PBE run on AgCuAs2S2 (space group Pmn21), -0.5% biaxial strain in the (001) plane finished: maximum distance from S to its first-shell neighbors = 2.540 Å, strain perpendicular to the (001) plane = 0.595 %
PBEsol run on BaPbN2C2S2Cl2 (space group Pm), -2.4% uniaxial strain along [010] finished: maximum distance from S to its first-shell neighbors = 1.626 Å, mean ε_trans = 1.145 %
rev-vdW-DF2 run on beta-tin(II) sulfide (space group Cmcm), -2.4% [001] uniaxial strain finished: maximum distance from S to its first-shell neighbors = 2.891 Å, mean ε_trans = 0.729 %
PBEsol run on Cr2TiS4 (space group C2/m), +2% uniaxial strain along [001] finished: maximum distance from S to its first-shell neighbors = 2.456 Å, mean ε_trans = -0.472 %
PBE+D3(BJ) run on orthorhombic WMoS4 (space group Pmma), P = 1 GPa finished: maximum distance from S to its first-shell neighbors = 2.404 Å, ΔV/V = -1.827 %
r2SCAN run on orthorhombic Ga2TeS (space group Fmmm) finished: maximum distance from S to its first-shell neighbors = 2.299 Å
PBE run on orthorhombic Ta3S2 (space group Aem2) finished: maximum distance from S to its first-shell neighbors = 2.548 Å
PBE+D3(BJ) run on monoclinic PtSSe (space group C2/m), -1.5% [001] uniaxial strain finished: maximum distance from S to its first-shell neighbors = 2.409 Å, mean ε_trans = 0.688 %
PBE run on SnGeSTe (space group Cm), -1% uniaxial strain along [010] finished: maximum distance from S to its first-shell neighbors = 2.742 Å, mean ε_trans = 0.334 %
PBE+D3(BJ) run on monoclinic ZrSnS4 (space group P2/m), +2% [001] uniaxial strain finished: maximum distance from S to its first-shell neighbors = 2.660 Å, mean ε_trans = -0.519 %
PBE+D3(BJ) run on monoclinic In6TeSe2S3 (space group Cm), -3.6% [100] uniaxial strain finished: maximum distance from S to its first-shell neighbors = 2.570 Å, mean ε_trans = 1.071 %
PBE run on orthorhombic MoReS2Te2 (space group Imm2), biaxial ε∥ = +3%, (001) plane finished: maximum distance from S to its first-shell neighbors = 2.358 Å, strain perpendicular to the (001) plane = -4.296 %
r2SCAN+D3(BJ) run on monoclinic ZrPtS4 (space group P2/m), biaxial ε∥ = +0.75%, (100) plane finished: maximum distance from S to its first-shell neighbors = 2.562 Å, strain perpendicular to the (100) plane = -0.632 %
PBE run on orthorhombic LiCuZrS3 (space group Cmcm), biaxial ε∥ = +0.75%, (001) plane finished: maximum distance from S to its first-shell neighbors = 2.327 Å, strain perpendicular to the (001) plane = -0.202 %
LDA run on monoclinic Pt3S2Se4 (space group Cm), -1% [001] uniaxial strain finished: maximum distance from S to its first-shell neighbors = 2.409 Å, mean ε_trans = 0.281 %
PBE+D3(BJ) run on monoclinic GeSn3S5Se3 (space group Pm), biaxial ε∥ = +1.6%, (001) plane finished: maximum distance from S to its first-shell neighbors = 2.631 Å, strain perpendicular to the (001) plane = -1.726 %
r2SCAN run on CoSO4 (space group Cmcm), -2.4% biaxial strain in the (100) plane finished: maximum distance from S to its first-shell neighbors = 1.494 Å, strain perpendicular to the (100) plane = 1.556 %
PBE+D3(BJ) run on monoclinic NbWS4 (space group Cm), biaxial ε∥ = -2.4%, (100) plane finished: maximum distance from S to its first-shell neighbors = 2.443 Å, strain perpendicular to the (100) plane = 0.750 %
PBE run on orthorhombic AgInSeS (space group I2_12_12_1), biaxial ε∥ = +2%, (010) plane finished: maximum distance from S to its first-shell neighbors = 2.571 Å, strain perpendicular to the (010) plane = -2.769 %
r2SCAN run on CdZn3S2Te2 (space group Cmm2), +1% uniaxial strain along [001] finished: maximum distance from S to its first-shell neighbors = 2.570 Å, mean ε_trans = -0.368 %
r2SCAN run on orthorhombic Li2BiSbS4 (space group Pmma) (remark: doubtful) finished: maximum distance from S to its first-shell neighbors = 2.942 Å
rev-vdW-DF2 run on monoclinic Pd2SeS3 (space group Pc), biaxial ε∥ = +1.6%, (001) plane finished: maximum distance from S to its first-shell neighbors = 2.359 Å, strain perpendicular to the (001) plane = -0.447 %
PBE+D3(BJ) run on monoclinic Sn2PtS5Se (space group Cm), biaxial ε∥ = +1%, (100) plane finished: maximum distance from S to its first-shell neighbors = 2.615 Å, strain perpendicular to the (100) plane = -0.384 %
r2SCAN run on orthorhombic Cd2SSe (space group I2_12_12_1), biaxial ε∥ = +1%, (001) plane finished: maximum distance from S to its first-shell neighbors = 2.566 Å, strain perpendicular to the (001) plane = -1.503 %
rev-vdW-DF2 run on orthorhombic Sn2SSe (space group Pmn2_1), +1% [001] uniaxial strain finished: maximum distance from S to its first-shell neighbors = 2.707 Å, mean ε_trans = -0.297 %
r2SCAN run on monoclinic Sn2S3Te (space group C2), P = 1 GPa finished: maximum distance from S to its first-shell neighbors = 2.422 Å, ΔV/V = -7.345 %
PBE+D3(BJ) run on monoclinic W2Mo2S7Se (space group Cm), -1% [001] uniaxial strain finished: maximum distance from S to its first-shell neighbors = 2.409 Å, mean ε_trans = 0.180 %
PBE run on orthorhombic TiSnS4 (space group Imma), biaxial ε∥ = +1.5%, (100) plane finished: maximum distance from S to its first-shell neighbors = 2.653 Å, strain perpendicular to the (100) plane = -0.528 %
PBEsol run on monoclinic MoCrGe2S2 (space group P2/m), biaxial ε∥ = +3%, (001) plane finished: maximum distance from S to its first-shell neighbors = 2.328 Å, strain perpendicular to the (001) plane = -3.557 %
PBE+D3(BJ) run on monoclinic SnPtS4 (space group P2/m), biaxial ε∥ = -1%, (001) plane finished: maximum distance from S to its first-shell neighbors = 2.573 Å, strain perpendicular to the (001) plane = 0.440 %
PBEsol run on WSnS4 (space group Imma), -3% biaxial strain in the (001) plane finished: maximum distance from S to its first-shell neighbors = 2.627 Å, strain perpendicular to the (001) plane = 2.179 %
PBEsol run on Cs2S3 (space group Cmc21), -2% biaxial strain in the (010) plane finished: maximum distance from S to its first-shell neighbors = 2.090 Å, strain perpendicular to the (010) plane = 1.968 %